First-principles data

compound; method; remark; E_act vs. separately adsorbed reactants [eV]
surface reaction MoOCl3(ads) + BH2(ads) → MoOCl2(ads) + BH2Cl(ads) on Mo(110); optB88-vdW//rev-vdW-DF2; "the same calculation in rev-vdW-DF2 missed its lab check; only an estimate, as no saddle converged"; 1.08